Relaxed structures from a DFT study of P on Si's site near the interface of SiO2 on Si0.75Ge0.25(001) strained to Si

They can include metastable forms and reference structures, such as a clean host or a free molecule. Learned potentials proposed many of the starting structures, and made any amorphous part.

A periodic cell (Ge20H6O69PSi112, charge -1), relaxed in r2SCAN:
208
Lattice="10.8886 0 0 0 10.8886 0 0.5327 0.1803 30.2467" pbc="T T T"
O 2.84 8.221 0.137
O 8.345 2.73 0.24
Si 4.437 4.11 0.624
Si 1.692 7.121 0.592
Si 3.966 9.341 0.612
Si 1.303 1.292 0.684
Si 9.177 9.106 0.744
Si 7.28 1.574 0.756
Si 7.474 7.395 0.752
Si 9.456 3.79 0.855
Si 2.844 5.427 1.826
Si 2.853 0.067 1.949
Si 5.603 8.227 1.929
Si 5.707 2.776 2.048
Si 8.335 5.544 1.964
Si 0.127 8.218 1.966
Si 8.325 10.865 2.084
Si 0.065 2.609 2.17
Si 4.22 6.803 3.242
Si 4.229 1.429 3.316
Si 1.515 4.095 3.296
Si 1.491 9.59 3.329
Si 7.009 4.178 3.389
Si 9.715 6.83 3.367
Si 6.87 9.58 3.392
Si 9.627 1.299 3.519
Si 2.887 8.207 4.636
Si 2.889 2.796 4.694
Ge 0.157 5.439 4.744
Ge 5.546 5.483 4.731
Si 8.311 8.219 4.694
Ge 5.526 0.053 4.775
Si 8.325 2.79 4.769
Ge 0.146 10.855 4.836
Ge 1.529 1.447 6.143
Si 4.193 4.125 6.138
Ge 1.542 6.881 6.109
Ge 6.95 6.884 6.131
Si 4.163 9.542 6.126
Ge 6.935 1.452 6.162
Si 9.67 4.102 6.166
Si 9.617 9.515 6.171
Si 5.549 2.807 7.528
Si 2.873 5.499 7.521
Si 8.31 5.479 7.503
Si 5.55 8.241 7.516
Si 11.012 8.206 7.513
Si 2.856 10.925 7.516
Si 8.3 10.926 7.523
Si 0.133 2.781 7.551
Si 4.185 1.443 8.858
Si 9.64 1.412 8.89
Si 1.511 4.144 8.885
Si 6.948 4.136 8.875
Si 4.199 6.886 8.894
Si 9.651 6.855 8.858
Si 1.479 9.579 8.87
Si 6.917 9.592 8.879
Si 8.303 8.23 10.203
Ge 5.531 0.091 10.253
Si 2.877 2.809 10.254
Si 8.29 2.779 10.252
Ge 5.568 5.494 10.265
Ge 11.002 5.493 10.261
Si 2.846 8.269 10.257
Ge 11.006 10.933 10.288
Si 9.645 4.106 11.634
Si 9.597 9.556 11.633
Ge 1.525 1.467 11.685
Ge 6.888 1.479 11.703
Si 4.208 4.136 11.678
Ge 1.492 6.903 11.677
Ge 6.969 6.895 11.658
Si 4.155 9.65 11.657
Si 11.022 2.835 13.041
Si 8.301 5.431 13.009
Si 2.896 5.522 13.033
Si 10.916 8.219 13.034
Si 5.557 8.32 12.951
Si 8.233 10.896 12.991
Si 2.863 0.114 13.128
Si 5.517 2.844 13.153
Si 9.569 1.429 14.247
Si 4.264 6.969 14.305
Si 1.398 9.596 14.343
Si 1.541 4.189 14.41
Si 9.582 6.8 14.376
Si 6.894 9.565 14.406
Si 6.923 4.219 14.484
Si 4.179 1.509 14.594
Si 10.993 0.187 15.601
Si 2.85 8.298 15.62
Si 8.338 2.782 15.727
Si 8.157 8.067 15.744
Ge 11.067 5.574 15.801
Ge 5.785 5.888 15.794
Ge 5.621 10.972 15.881
Si 3.009 3.124 15.95
O 1.139 1.313 16.201
O 9.372 8.939 16.434
Si 9.995 3.836 16.997
Si 4.182 4.794 17.041
Si 1.81 6.81 17.064
Si 4.092 9.592 17.091
Si 7.267 1.268 17.183
Si 9.738 10.228 17.324
Si 0.803 2.299 17.469
O 2.308 2.922 17.502
O 2.994 5.808 17.602
Ge 7.189 6.953 17.578
O 8.417 0.216 17.737
H 3.17 10.489 17.854
O 4.965 4.152 18.308
H 9.529 4.385 18.342
O 1.22 7.676 18.346
O 6.58 2.029 18.452
Si 5.526 8.451 18.54
O 10.469 9.62 18.67
O 0.368 1.395 18.756
P 10.718 8.045 19.104
Si 6.056 3.378 19.199
O 6.003 9.786 19.434
O 7.285 4.303 19.62
Si 8.436 5.5 19.734
O 4.825 7.472 19.679
Si 10.893 1.374 20.334
O 5.294 2.983 20.547
O 9.299 1.214 20.64
O 0.471 8.367 20.567
O 0.488 2.789 20.909
Si 5.699 10.29 20.945
O 4.566 0.546 21.121
O 0.747 11.011 21.071
O 8.127 6.109 21.275
Si 4.72 7.532 21.288
O 1.746 4.97 21.536
O 7.062 10.912 21.533
Si 4.499 2.094 21.598
Si 11.043 9.591 21.591
O 2.971 2.568 21.699
O 3.182 7.246 21.705
Si 8.619 0.265 21.775
O 5.189 9.004 21.794
O 9.431 9.748 21.757
Si 1.593 3.386 21.91
O 5.635 6.428 22.018
Si 7.093 5.926 22.492
Si 2.418 6.078 22.498
O 6.987 4.366 22.947
O 5.233 2.308 23.033
O 0.794 9.23 23.028
O 8.779 0.948 23.233
O 1.012 3.182 23.405
O 3.502 5.229 23.354
O 1.364 6.716 23.543
O 7.534 6.832 23.778
Si 6.176 3.319 23.871
Si 0.627 8.036 24.106
H 1.556 3.446 24.153
O 9.964 7.684 24.32
Si 8.162 1.131 24.707
O 7.189 2.419 24.752
O 5.275 4.173 24.917
Si 3.937 5.062 24.882
Si 8.593 7.142 24.952
O 7.334 10.676 25.125
O 4.165 6.513 25.545
O 1.255 8.499 25.516
O 2.7 4.255 25.561
O 9.4 1.41 25.715
O 8.851 5.748 25.751
H 2.758 10.498 25.93
O 8.042 8.276 25.991
O 5.515 8.796 25.959
Si 6.976 9.489 26.17
O 0.794 2.683 26.426
Si 4.595 7.633 26.629
Si 2.111 9.357 26.588
Si 10.188 2.206 26.869
Si 2.068 3.566 26.872
Si 9.027 5.151 27.238
O 3.26 8.36 27.197
O 9.377 3.563 27.253
O 3.186 2.613 27.538
O 6.987 10.177 27.648
O 5.346 4.164 27.651
O 1.126 9.925 27.748
O 5.426 6.843 27.788
O 1.693 4.752 27.893
O 10.236 5.997 27.938
O 5.436 1.456 27.951
O 7.65 5.378 28.049
O 10.372 1.15 28.09
Si 4.627 2.826 28.233
Si 6.069 5.457 28.335
Si 6.205 0.236 28.703
Si 0.628 5.533 28.817
Si 11.069 10.74 28.778
O 9.963 9.73 29.407
O 1.41 6.768 29.505
O 5.135 10.212 29.511
H 7.726 7.347 29.561
O 7.261 0.94 29.696
O 4.455 3.122 29.82
O 10.958 4.484 29.898
O 5.818 5.363 29.94
H 2.345 2.44 29.953
O 1.026 0.335 30.064

A periodic cell (Ge20H6O69PSi112, net moment 1 μB), relaxed in r2SCAN:
208
Lattice="10.8886 0 0 0 10.8886 0 0.5327 0.1803 30.2467" pbc="T T T"
O 2.848 8.222 0.127
O 8.353 2.725 0.222
Si 4.476 4.103 0.614
Si 1.697 7.116 0.564
Si 3.983 9.336 0.593
Si 1.331 1.316 0.702
Si 7.296 1.561 0.738
Si 7.487 7.406 0.746
Si 9.191 9.122 0.742
Si 9.465 3.802 0.807
Si 2.86 5.427 1.805
Si 2.876 0.07 1.944
Si 5.612 8.231 1.929
Si 5.732 2.772 2.048
Si 8.349 5.549 1.95
Si 0.14 8.218 1.954
Si 8.335 10.871 2.09
Si 0.069 2.637 2.157
Si 4.223 6.806 3.239
Si 4.24 1.437 3.318
Si 1.522 4.11 3.291
Si 1.501 9.595 3.32
Si 7.024 4.185 3.387
Si 9.72 6.841 3.362
Si 6.872 9.589 3.395
Si 9.633 1.323 3.514
Si 2.888 8.213 4.638
Si 2.889 2.804 4.692
Ge 0.159 5.45 4.745
Ge 5.548 5.484 4.731
Si 8.313 8.228 4.699
Ge 5.526 0.06 4.782
Si 8.329 2.803 4.78
Ge 0.148 10.865 4.826
Ge 1.522 1.456 6.143
Si 4.187 4.132 6.146
Ge 1.536 6.891 6.116
Ge 6.947 6.894 6.136
Si 4.159 9.551 6.133
Ge 6.93 1.466 6.169
Si 9.668 4.121 6.179
Si 9.615 9.536 6.177
Si 2.843 0.044 7.523
Si 8.291 0.058 7.538
Si 5.536 2.811 7.542
Si 2.863 5.508 7.532
Si 8.3 5.494 7.525
Si 11.002 8.214 7.522
Si 5.545 8.251 7.525
Si 11.015 2.791 7.559
Si 4.165 1.447 8.875
Si 9.62 1.444 8.911
Si 6.924 4.148 8.891
Si 1.497 4.153 8.901
Si 4.191 6.897 8.904
Si 9.637 6.876 8.886
Si 1.467 9.583 8.882
Si 6.905 9.607 8.894
Si 8.28 8.25 10.236
Ge 5.503 0.089 10.274
Si 2.859 2.817 10.274
Si 8.268 2.818 10.288
Ge 5.543 5.502 10.288
Ge 10.982 5.498 10.285
Si 2.841 8.275 10.273
Ge 10.974 10.932 10.283
Ge 1.482 1.461 11.67
Ge 6.846 1.502 11.71
Si 4.178 4.151 11.712
Si 9.597 4.167 11.695
Ge 1.488 6.904 11.691
Ge 6.94 6.904 11.684
Si 4.145 9.638 11.7
Si 9.566 9.587 11.666
Si 10.959 2.809 13.02
Si 10.926 8.242 13.031
Si 5.533 8.287 13.014
Si 8.18 10.935 13.017
Si 2.823 0.12 13.116
Si 2.86 5.524 13.086
Si 8.278 5.528 13.112
Si 5.504 2.875 13.183
Si 9.509 1.466 14.288
Si 1.443 4.139 14.384
Si 4.237 6.946 14.407
Si 1.378 9.607 14.358
Si 6.872 9.574 14.437
Si 9.614 6.908 14.484
Si 4.123 1.51 14.556
Si 6.917 4.245 14.552
Si 10.826 10.972 15.594
Si 2.761 8.26 15.668
Si 8.311 2.828 15.826
Ge 10.998 5.492 15.804
Ge 5.516 10.954 15.836
Si 2.909 3.089 15.888
Ge 5.718 5.809 15.949
Si 8.304 8.306 15.855
O 0.834 1.239 16.33
Si 7.15 1.22 17.115
Si 4.032 4.697 17.094
Si 1.697 6.72 17.078
Si 3.998 9.613 17.092
Si 9.406 9.937 17.106
O 2.223 2.853 17.422
Ge 7.081 7.154 17.548
O 8.271 0.123 17.638
Si 0.742 2.226 17.616
O 2.888 5.753 17.644
Si 9.654 3.546 17.693
H 3.103 10.519 17.871
O 1.036 7.545 18.332
O 6.403 1.905 18.397
O 4.589 3.886 18.386
O 9.482 4.991 18.532
O 10.19 9.365 18.455
Si 5.429 8.555 18.587
H 9.013 2.598 18.651
O 0.555 1.253 18.902
O 7.053 4.371 19.047
Si 5.894 3.275 19.091
P 10.584 7.937 19.142
Si 8.099 5.597 19.184
O 5.949 9.854 19.469
O 4.774 7.52 19.681
Si 10.973 1.335 20.442
O 0.456 8.449 20.471
O 5.522 2.984 20.615
O 9.373 1.146 20.68
O 8.151 5.944 20.805
O 0.527 2.78 20.984
Si 5.729 10.314 21.012
O 4.634 0.592 21.229
O 0.807 10.995 21.223
Si 4.776 7.534 21.301
Si 4.602 2.16 21.638
O 3.081 2.657 21.589
O 1.768 4.987 21.606
Si 11.088 9.553 21.635
O 7.128 10.872 21.563
Si 8.682 0.217 21.821
O 3.27 7.214 21.777
O 5.23 9.001 21.825
O 9.478 9.688 21.832
Si 1.679 3.387 21.931
O 5.801 6.432 21.872
Si 7.283 5.876 22.203
Si 2.513 6.042 22.574
O 7.146 4.355 22.767
O 0.907 9.104 22.999
O 5.274 2.428 23.088
O 8.857 0.921 23.257
O 1.201 3.102 23.445
O 3.631 5.171 23.353
O 7.896 6.792 23.407
O 1.519 6.663 23.68
Si 6.331 3.419 23.82
H 1.782 3.343 24.173
Si 0.768 8.004 24.172
O 10.12 7.651 24.421
Si 8.221 1.155 24.715
O 7.332 2.503 24.693
Si 8.663 7.117 24.804
O 5.525 4.357 24.873
Si 4.079 5.068 24.892
O 7.31 10.752 25.121
O 4.171 6.539 25.54
O 1.392 8.584 25.527
O 2.906 4.171 25.577
O 9.462 1.381 25.726
O 8.775 5.742 25.669
O 7.982 8.273 25.736
O 5.499 8.823 25.944
Si 6.974 9.499 26.1
H 2.89 10.553 26.071
O 0.867 2.695 26.39
Si 4.624 7.638 26.641
Si 2.205 9.399 26.662
Si 10.261 2.219 26.847
Si 2.15 3.553 26.868
O 9.427 3.577 27.171
Si 9.046 5.158 27.156
O 3.311 8.353 27.267
O 3.211 2.579 27.594
O 5.378 4.134 27.636
O 7.034 10.127 27.613
O 1.738 4.767 27.843
O 10.279 6.007 27.816
O 5.488 6.822 27.754
O 1.171 9.935 27.79
O 5.487 1.424 27.929
O 7.696 5.354 28.023
O 10.448 1.194 28.093
Si 4.677 2.789 28.238
Si 6.114 5.43 28.31
Si 6.255 0.194 28.676
Si 0.641 5.54 28.747
Si 11.105 10.771 28.796
O 9.979 9.773 29.412
O 1.409 6.764 29.477
O 5.177 10.179 29.489
H 7.735 7.357 29.556
O 7.3 0.904 29.681
O 4.528 3.085 29.826
O 10.926 4.497 29.815
O 5.853 5.347 29.916
H 2.381 2.469 29.979
O 1.048 0.359 30.092

A periodic cell (Ge20H6O69PSi112, charge +1), relaxed in r2SCAN:
208
Lattice="10.8886 0 0 0 10.8886 0 0.5327 0.1803 30.2467" pbc="T T T"
O 2.851 8.216 0.132
O 8.36 2.718 0.227
Si 4.48 4.099 0.599
Si 1.699 7.109 0.555
Si 3.987 9.332 0.583
Si 1.329 1.308 0.69
Si 7.3 1.555 0.728
Si 7.489 7.393 0.735
Si 9.189 9.115 0.727
Si 9.474 3.795 0.8
Si 2.866 5.42 1.805
Si 2.877 0.063 1.939
Si 8.352 5.541 1.948
Si 0.139 8.213 1.949
Si 5.616 8.221 1.924
Si 5.733 2.766 2.043
Si 8.338 10.861 2.088
Si 0.078 2.63 2.156
Si 4.226 6.798 3.23
Si 4.244 1.428 3.308
Si 1.529 4.102 3.286
Si 1.504 9.587 3.31
Si 7.026 4.176 3.378
Si 9.725 6.831 3.355
Si 6.876 9.577 3.388
Si 9.637 1.316 3.503
Si 2.891 8.202 4.64
Si 2.894 2.791 4.695
Ge 0.164 5.439 4.745
Ge 5.553 5.477 4.73
Si 8.318 8.216 4.701
Ge 5.531 0.049 4.779
Si 8.33 2.791 4.78
Ge 0.152 10.853 4.824
Ge 1.524 1.443 6.138
Si 4.194 4.122 6.14
Ge 1.539 6.878 6.113
Ge 6.95 6.881 6.132
Si 4.164 9.54 6.128
Ge 6.931 1.454 6.165
Si 9.673 4.108 6.173
Si 9.621 9.525 6.172
Si 8.296 0.045 7.541
Si 5.541 2.798 7.548
Si 2.868 5.495 7.535
Si 8.305 5.479 7.526
Si 5.549 8.238 7.529
Si 11.007 8.201 7.529
Si 2.847 10.917 7.529
Si 11.02 2.774 7.566
Si 4.163 1.438 8.873
Si 9.622 1.43 8.913
Si 1.499 4.142 8.899
Si 6.929 4.139 8.891
Si 4.191 6.886 8.903
Si 9.636 6.864 8.882
Si 1.469 9.571 8.885
Si 6.907 9.597 8.89
Si 8.281 8.236 10.242
Ge 5.507 0.076 10.279
Si 2.859 2.804 10.283
Si 8.273 2.805 10.297
Ge 5.548 5.492 10.292
Ge 10.986 5.487 10.289
Si 2.843 8.259 10.283
Ge 10.976 10.913 10.302
Ge 1.48 1.452 11.676
Ge 6.848 1.49 11.707
Si 4.177 4.146 11.711
Si 9.6 4.16 11.697
Ge 1.484 6.893 11.696
Ge 6.938 6.898 11.686
Si 4.144 9.627 11.699
Si 9.564 9.565 11.676
Si 10.97 2.81 13.038
Si 5.538 8.282 13.026
Si 8.183 10.925 13.023
Si 2.822 0.102 13.124
Si 2.867 5.516 13.091
Si 8.277 5.518 13.118
Si 10.918 8.206 13.059
Si 5.502 2.861 13.179
Si 9.506 1.469 14.282
Si 1.444 4.157 14.404
Si 4.231 6.946 14.41
Si 1.369 9.593 14.362
Si 6.879 9.569 14.447
Si 4.131 1.495 14.548
Si 6.911 4.232 14.544
Si 9.607 6.873 14.515
Si 10.822 10.975 15.588
Si 2.75 8.248 15.682
Si 8.31 2.827 15.825
Ge 5.521 10.95 15.849
Si 2.934 3.08 15.884
Ge 10.949 5.412 15.88
Ge 5.725 5.814 15.945
Si 8.308 8.296 15.872
O 0.834 1.246 16.308
Si 7.162 1.224 17.129
Si 4.047 4.695 17.097
Si 1.682 6.689 17.091
Si 3.989 9.609 17.095
Si 9.417 9.94 17.112
O 2.273 2.807 17.417
O 8.283 0.124 17.64
Si 0.764 2.236 17.596
Si 9.757 3.711 17.576
O 2.891 5.737 17.642
Ge 7.076 7.155 17.566
H 3.086 10.524 17.855
O 1.03 7.514 18.345
O 6.425 1.902 18.414
O 4.622 3.887 18.378
O 10.23 9.378 18.438
H 9.124 2.692 18.498
O 9.504 5.053 18.566
Si 5.42 8.563 18.599
O 0.522 1.282 18.878
O 7.086 4.361 19.048
Si 5.917 3.276 19.102
Si 8.105 5.603 19.21
P 10.598 7.958 19.165
O 5.941 9.869 19.461
O 4.774 7.527 19.691
Si 10.963 1.377 20.428
O 0.493 8.492 20.465
O 5.531 2.999 20.622
O 9.363 1.194 20.671
O 8.14 5.963 20.82
O 0.532 2.824 20.946
Si 5.726 10.336 21.007
O 0.803 0.153 21.21
O 4.627 0.611 21.218
Si 4.776 7.554 21.314
O 7.126 10.902 21.544
Si 4.596 2.177 21.637
O 3.08 2.686 21.574
O 1.769 5.02 21.592
Si 11.095 9.597 21.628
Si 8.68 0.248 21.806
O 3.268 7.247 21.786
O 5.239 9.023 21.823
O 9.482 9.722 21.795
Si 1.677 3.42 21.91
O 5.794 6.449 21.889
Si 7.274 5.889 22.22
Si 2.506 6.07 22.572
O 7.139 4.365 22.773
O 0.898 9.147 22.999
O 5.263 2.439 23.09
O 8.853 0.931 23.252
O 1.186 3.125 23.418
O 3.618 5.192 23.353
O 7.894 6.804 23.417
O 1.506 6.695 23.67
Si 6.322 3.426 23.823
H 1.771 3.344 24.15
Si 0.762 8.038 24.165
O 10.115 7.687 24.423
Si 8.213 1.16 24.709
O 7.321 2.506 24.694
Si 8.668 7.131 24.808
O 5.516 4.367 24.873
Si 4.069 5.076 24.889
O 7.304 10.753 25.115
O 4.156 6.542 25.55
O 1.397 8.61 25.52
O 2.901 4.168 25.569
O 9.45 1.382 25.728
O 8.793 5.752 25.667
O 7.978 8.273 25.749
O 5.493 8.826 25.942
Si 6.969 9.501 26.094
H 2.898 10.573 26.085
O 0.862 2.688 26.381
Si 4.617 7.644 26.641
Si 2.209 9.414 26.66
Si 10.255 2.22 26.84
Si 2.145 3.548 26.854
O 9.431 3.582 27.174
Si 9.046 5.162 27.152
O 3.308 8.364 27.273
O 3.203 2.579 27.592
O 5.369 4.137 27.634
O 7.032 10.129 27.609
O 1.73 4.762 27.833
O 10.271 6.011 27.832
O 5.481 6.828 27.759
O 1.173 9.941 27.795
O 5.485 1.428 27.93
O 7.691 5.356 28.015
O 10.443 1.199 28.095
Si 4.67 2.791 28.229
Si 6.11 5.434 28.299
Si 6.253 0.196 28.665
Si 0.642 5.536 28.739
Si 11.099 10.773 28.788
O 9.973 9.77 29.405
O 1.416 6.756 29.474
H 7.737 7.34 29.547
O 5.178 10.181 29.488
O 7.3 0.899 29.679
O 4.523 3.082 29.823
O 10.94 4.495 29.821
O 5.856 5.346 29.911
H 2.38 2.457 29.965
O 1.029 0.352 30.102

A periodic cell (Ge20H6O69PSi112, charge +1), relaxed in HSE06:
208
Lattice="10.8886 0 0 0 10.8886 0 0.5327 0.1803 30.2467" pbc="T T T"
O 2.827 8.192 0.178
O 8.328 2.714 0.275
Si 1.672 7.096 0.615
Si 1.3 1.272 0.72
Si 4.424 4.123 0.652
Si 3.945 9.315 0.651
Si 7.257 1.567 0.781
Si 7.472 7.382 0.786
Si 9.163 9.11 0.766
Si 9.45 3.777 0.853
Si 2.831 5.418 1.862
Si 2.83 0.031 1.989
Si 8.333 5.524 1.987
Si 0.108 8.2 1.981
Si 5.593 8.202 1.958
Si 5.69 2.769 2.069
Si 8.3 10.851 2.109
Si 0.056 2.597 2.183
Si 4.218 1.405 3.334
Si 1.511 4.066 3.319
Si 4.212 6.78 3.273
Si 7.006 4.152 3.409
Si 9.708 6.809 3.387
Si 1.477 9.55 3.358
Si 6.86 9.552 3.417
Si 9.617 1.281 3.53
Si 2.88 2.762 4.715
Si 2.877 8.173 4.663
Si 8.303 8.19 4.715
Si 8.316 2.759 4.787
Ge 0.148 5.407 4.761
Ge 5.538 5.448 4.752
Ge 0.127 10.82 4.848
Ge 5.512 10.912 4.793
Ge 1.538 6.834 6.133
Ge 6.947 6.844 6.149
Si 4.156 9.504 6.145
Ge 1.521 1.399 6.154
Ge 6.932 1.413 6.179
Si 4.191 4.081 6.162
Si 9.665 4.063 6.183
Si 9.609 9.479 6.196
Si 5.547 2.761 7.55
Si 2.869 5.449 7.544
Si 8.304 5.432 7.521
Si 5.543 8.198 7.529
Si 11.002 8.154 7.531
Si 2.845 10.876 7.533
Si 8.292 10.888 7.547
Si 11.014 2.729 7.558
Si 4.182 1.387 8.869
Si 9.633 1.376 8.913
Si 1.51 4.073 8.892
Si 6.947 4.087 8.896
Si 4.2 6.838 8.907
Si 9.646 6.796 8.879
Si 1.475 9.517 8.882
Si 6.913 9.539 8.893
Si 8.288 8.166 10.215
Si 2.878 2.745 10.265
Si 8.293 2.75 10.287
Ge 5.566 5.442 10.282
Ge 10.996 5.407 10.267
Si 2.844 8.207 10.27
Ge 5.521 10.915 10.265
Ge 10.99 10.864 10.287
Si 9.586 9.48 11.634
Ge 1.528 1.377 11.671
Ge 6.882 1.424 11.702
Si 4.21 4.075 11.688
Si 9.643 4.069 11.697
Ge 1.506 6.798 11.667
Ge 6.962 6.838 11.69
Si 4.154 9.578 11.676
Si 11.03 2.725 13.033
Si 10.927 8.117 12.994
Si 5.536 8.243 12.989
Si 8.218 10.826 12.978
Si 2.902 5.438 13.061
Si 8.312 5.43 13.085
Si 2.855 10.917 13.13
Si 5.52 2.789 13.156
Si 9.598 1.3 14.235
Si 1.413 9.442 14.301
Si 1.546 4.057 14.393
Si 4.246 6.898 14.368
Si 6.855 9.541 14.412
Si 6.954 4.138 14.498
Si 9.625 6.809 14.466
Si 4.169 1.436 14.562
Si 10.896 10.768 15.561
Si 8.357 2.649 15.681
Si 2.793 8.185 15.702
Ge 11.051 5.405 15.773
Ge 5.736 5.742 15.84
Si 8.232 8.204 15.773
Si 2.999 2.986 15.948
Ge 5.565 10.927 15.9
O 1.043 0.872 16.342
Si 10.05 3.624 16.958
Si 9.374 9.763 17.009
Si 7.293 1.164 17.141
Si 4.164 4.622 17.094
Si 1.776 6.566 17.056
Si 3.943 9.633 17.104
Si 0.782 2.024 17.447
O 2.287 2.636 17.443
Ge 6.892 7.206 17.483
O 8.362 10.89 17.644
O 2.967 5.627 17.664
H 3.013 10.555 17.808
O 4.999 4.007 18.349
H 9.621 4.023 18.312
O 6.809 2.047 18.425
O 0.984 7.237 18.411
O 9.986 8.91 18.378
Si 5.313 8.588 18.629
O 11.156 1.269 18.78
Si 6.302 3.426 19.095
O 7.527 4.513 19.143
P 10.587 7.694 19.09
O 9.604 6.514 19.154
Si 7.949 6.067 19.373
O 5.925 9.863 19.475
O 4.738 7.548 19.766
Si 10.902 1.26 20.366
O 10.988 8.136 20.502
O 5.838 3.119 20.59
O 9.322 1.186 20.754
O 0.673 2.592 20.948
O 0.677 10.753 20.903
O 4.642 0.805 21.019
O 7.808 6.35 20.968
Si 5.621 10.418 20.973
O 3.258 2.981 21.241
Si 4.566 7.674 21.379
Si 4.716 2.36 21.464
Si 10.898 9.439 21.546
O 7.024 10.894 21.591
O 1.589 4.955 21.696
O 3.055 7.235 21.737
Si 8.58 0.233 21.848
Si 1.795 3.335 21.836
O 4.904 9.21 21.785
O 9.322 9.674 21.765
O 5.573 6.703 22.17
Si 7.058 6.131 22.413
Si 2.362 6.053 22.601
O 7.006 4.573 22.851
O 0.769 9.058 22.883
O 5.229 2.548 22.983
O 8.782 0.858 23.306
O 1.566 2.783 23.327
O 3.518 5.236 23.369
O 7.763 6.978 23.592
O 1.383 6.689 23.708
Si 6.237 3.505 23.816
H 2.001 3.192 24.081
Si 0.688 8.069 24.168
O 10.052 7.768 24.51
O 7.263 2.554 24.609
Si 8.118 1.19 24.738
O 5.381 4.342 24.901
Si 3.961 5.1 24.912
Si 8.611 7.238 24.953
O 7.186 10.819 25.18
O 1.409 8.751 25.412
O 2.779 4.198 25.563
O 4.091 6.559 25.565
O 9.345 1.449 25.748
O 8.752 5.837 25.757
O 7.967 8.389 25.895
O 5.449 8.828 25.973
Si 6.885 9.566 26.176
H 2.878 10.657 26.154
O 0.772 2.704 26.401
Si 4.546 7.66 26.664
Si 2.159 9.48 26.651
Si 10.169 2.248 26.879
Si 2.047 3.577 26.868
O 9.364 3.621 27.21
Si 8.981 5.2 27.233
O 3.224 8.391 27.247
O 3.124 2.635 27.605
O 5.298 4.163 27.669
O 1.067 9.952 27.747
O 6.923 10.191 27.673
O 1.63 4.799 27.823
O 5.388 6.841 27.787
O 10.19 6.034 27.941
O 5.375 1.459 27.997
O 7.604 5.382 28.048
O 10.356 1.195 28.1
Si 4.578 2.834 28.275
Si 6.026 5.457 28.345
Si 6.156 0.245 28.746
Si 0.586 5.54 28.805
Si 11.035 10.775 28.794
O 9.938 9.766 29.437
O 1.391 6.734 29.533
H 7.725 7.322 29.599
O 5.109 10.209 29.563
O 7.223 0.947 29.724
O 4.431 3.14 29.857
O 10.917 4.468 29.866
O 5.787 5.372 29.95
H 2.387 2.422 30.023
O 1.01 0.356 30.068
